Computed values

Within DFT-r2SCAN, cubic CsRbTl2Cl6 (F-43m, No. 216) (remark: doubtful: the cell and its end members may not have kept one structure) is found to have a CsTlCl3–RbTlCl3 mixing energy (Fm-3m endmembers as reference) of 0.169 meV atom⁻¹.